We ran r2SCAN+rVV10 on K2 S6 Sc2 Te1 (#12) and found that its hole effective mass along b is 0.79 m_0, its m*_h,a is 1.0 m_0 and its hole effective mass perpendicular to the ab plane is 12 m_0.